Calculated properties

r2SCAN+rVV10 predicts that the reaction OH* + HCOOH → O2CH* + H2O on model SiOCH: methylated a-SiO2, 2.8 Si-CH3 nm⁻², 1.4 OH nm⁻² (1.45 nm² cell) (remark: one patch of a glass that a learned potential made; the saddle covers only part of the step; the slab may have a lower form) has a d_TS(H–O) of the bond formed in the reaction of 1.23 angstrom, a d_TS(Si–O) of the bond formed in the reaction of 1.88 angstrom, a d_TS(O–H) of the bond cleaved in the reaction of 1.17 angstrom, a d_TS(Si–O) of the bond cleaved in the reaction of 1.78 angstrom, a lower bound on the saddle-point imaginary frequency of 314 cm⁻¹ and a zero-point vibrational energy (ZPVE) correction to the transition-state energy vs separated reactants of -0.01 eV. r2SCAN+rVV10 gives the reaction C2H3O2* + H2 → AcOH + H* at a full inhibitor layer of acetic acid (bound by AcOH + OH* → C2H3O2* + H2O; 3.9 per nm²) on amorphous Ta2O5 film surface with an areal OH density of 4.7/nm² (1.27 nm² cell) (remark: one patch of a glass that a learned potential made; the reference surface relaxed to a lower form; the slab has a lower form) a d_TS(H–O) of the bond formed in the reaction of 1.16 angstrom, a d_TS(H–Ta) of the bond formed in the reaction of 1.96 angstrom, a H-H distance at the transition state, for a bond that the reaction breaks of 1.08 angstrom, a d_TS(C–Ta) of the bond cleaved in the reaction of 3.08 angstrom, a shorter of the two scissile oxygen–tantalum bond distances at the transition state of 2.10 angstrom and an oxygen–tantalum distance in the transition state for the longer of the two such bonds broken in the reaction of 3.36 angstrom. r2SCAN+rVV10 gives the reaction C4H10O3P* + H2O → BuPO3H2 + OH* at a full inhibitor layer of butylphosphonic acid (bound by BuPO3H2 + OH* → PC4H10O3* + H2O; 3.4 per nm²) on amorphous TiO2 film surface with an areal OH density of 4.1/nm² (1.46 nm² cell) (remark: an unconfirmed saddle; one patch of a glass that a learned potential made; the saddle covers only an earlier part of the step; the saddle covers only part of the step; the top comes before the co-reactant splits) a d_TS(H–O) of the bond formed in the reaction of 2.31 angstrom, a d_TS(O–Ti) of the bond formed in the reaction of 2.82 angstrom, a d_TS(O–H) of the bond cleaved in the reaction of 0.96 angstrom, a shorter of the two scissile oxygen–titanium bond distances at the transition state of 1.96 angstrom, an oxygen–titanium distance in the transition state for the longer of the two such bonds broken in the reaction of 2.81 angstrom and a lower bound on the saddle-point imaginary frequency of 62 cm⁻¹. r2SCAN+rVV10 gives the reaction tBuCOOH → O2CtBu* + H* (by O-H scission; tBuCOOH = pivalic acid) on amorphous Al2O3 film surface with an areal OH density of 7.2/nm² (1.11 nm² cell) (remark: one patch of a glass that a learned potential made; the slab has a lower form) a d_TS(H–O) of the bond formed in the reaction of 1.13 angstrom, a d_TS(O–Al) of the bond formed in the reaction of 1.86 angstrom, a d_TS(O–H) of the bond cleaved in the reaction of 1.34 angstrom and a lower bound on the saddle-point imaginary frequency of 147 cm⁻¹. r2SCAN+rVV10 predicts that the reaction O-H* + O-Hf(OMe)3* → (O)2Hf(OMe)2* + MeOH (later ligand exchange; following O-H* + Hf(OMe)4 → O-Hf(OMe)3* + MeOH; the grafted Hf is bonded to two O of the surface) on m-HfO2(-111) surface with mixed hydroxylation, 2.3 bridging and 2.3 terminal OH per nm² (1.31 nm² cell) has a d(H–O) at the TS (bond formed) of 1.12 angstrom, a TS bond length of the O–H bond that is cleaved of 1.38 angstrom, a TS bond length of the Hf–O bond that is cleaved of 2.20 angstrom and a minimum possible magnitude of the imaginary frequency at the saddle point of 186 cm⁻¹.